Computed values

1. K2CaCuCl5 [Cmc21]: r2SCAN+rVV10 shifted to the HSE06 gap long-wavelength index of refraction 1.68, ε∞ 2.83, n at 589 nm 1.71, long-wavelength Δn 0.032, optical birefringence at 589 nm 0.038, Abbe number Vd 42
2. monoclinic SnTiGaCl6 [C2]: r2SCAN+U+rVV10 shifted to the HSE06 gap long-wavelength index of refraction 2.04, ε∞ 4.17, n at 589 nm 2.15, long-wavelength Δn 0.165, optical birefringence at 589 nm 0.224, optical absorption edge at 1 μm⁻¹ (direct transitions only) 2.58 eV
3. monoclinic ZnMg5O6 [C2/m]: r2SCAN shifted to the HSE06 gap long-wavelength index of refraction 1.74, ε∞ 3.03, n at 589 nm 1.76, long-wavelength Δn 0.001, optical birefringence at 589 nm 0.001, Abbe number Vd 59
4. α-potassium nitrate [Pnma]: r2SCAN shifted to the HSE06 gap long-wavelength index of refraction 1.52, ε∞ 2.32, n at 589 nm 1.54, long-wavelength Δn 0.253, optical birefringence at 589 nm 0.272, Abbe number Vd 44; vs experiment: refractive index = 1.335 (at 589 nm, lower of two listed indices), size of the birefringence = 0.172 (niter, single crystal, at 589 nm)
5. orthorhombic La2CN3Cl [Cmmm]: r2SCAN shifted to the HSE06 gap long-wavelength index of refraction 2.16, ε∞ 4.66, n at 589 nm 2.24, long-wavelength Δn 0.112, optical birefringence at 589 nm 0.117, Abbe number Vd 19
6. orthorhombic Sr3SeS2 [Immm]: r2SCAN+rVV10 shifted to the HSE06 gap long-wavelength index of refraction 2.11, ε∞ 4.45, n at 589 nm 2.20, long-wavelength Δn 0.001, optical birefringence at 589 nm 0.002, Abbe number Vd 17
7. YCo4Au3O12 [Im-3]: r2SCAN+U shifted to the HSE06 gap long-wavelength index of refraction 2.62, ε∞ 6.87, n at 589 nm 2.78, Abbe number Vd 12, optical absorption edge at 1 μm⁻¹ (direct transitions only) 2.92 eV, computed E_onset − Eg 0.12 eV
8. Rb2ThI5Br [I4mm]: r2SCAN+rVV10 shifted to the HSE06 gap long-wavelength index of refraction 1.95, ε∞ 3.81, n at 589 nm 2.03, long-wavelength Δn 0.019, optical birefringence at 589 nm 0.024, Abbe number Vd 16
9. triclinic C26H31NO3 [P1]: r2SCAN+rVV10 shifted to the HSE06 gap long-wavelength index of refraction 1.69, ε∞ 2.84, n at 589 nm 1.71, long-wavelength Δn 0.096, optical birefringence at 589 nm 0.105, Abbe number Vd 36
10. Mg2MnTiN4 [P2/m]: r2SCAN shifted to the HSE06 gap long-wavelength index of refraction 3.07, ε∞ 9.44, n at 589 nm 3.59, long-wavelength Δn 0.493, optical birefringence at 589 nm 0.875, optical absorption edge at 1 μm⁻¹ (direct transitions only) 2.29 eV
11. Cs3Al2H9 [P63/mmc]: r2SCAN shifted to the HSE06 gap long-wavelength index of refraction 1.72, ε∞ 2.97, n at 589 nm 1.76, long-wavelength Δn 0.029, optical birefringence at 589 nm 0.032, Abbe number Vd 28
12. orthorhombic TiLa2S5 [Pnma]: r2SCAN shifted to the HSE06 gap long-wavelength index of refraction 2.98, ε∞ 8.90, n at 589 nm 3.50, long-wavelength Δn 0.208, optical birefringence at 589 nm 0.289, optical absorption edge at 1 μm⁻¹ (direct transitions only) 1.77 eV
13. YbAlO3 [Pnma]: r2SCAN shifted to the HSE06 gap long-wavelength index of refraction 1.86, ε∞ 3.45, n at 589 nm 1.88, long-wavelength Δn 0.014, optical birefringence at 589 nm 0.015, Abbe number Vd 50
14. monoclinic IrLu3O7 [P2_1/m]: r2SCAN shifted to the HSE06 gap long-wavelength index of refraction 2.41, ε∞ 5.82, n at 589 nm 2.56, long-wavelength Δn 0.186, optical birefringence at 589 nm 0.840, optical absorption edge at 1 μm⁻¹ (direct transitions only) 1.84 eV
15. rhombohedral NbFr3TeS3 [R3m]: r2SCAN+rVV10 shifted to the HSE06 gap long-wavelength index of refraction 2.15, ε∞ 4.61, n at 589 nm 2.31, long-wavelength Δn 0.058, optical birefringence at 589 nm 0.114, Abbe number Vd 7.8
16. Cu2GaRuO4 [P-3m1]: r2SCAN shifted to the HSE06 gap long-wavelength index of refraction 2.76, ε∞ 7.60, n at 589 nm 3.23, long-wavelength Δn 0.530, optical birefringence at 589 nm 1.087, optical absorption edge at 1 μm⁻¹ (direct transitions only) 1.83 eV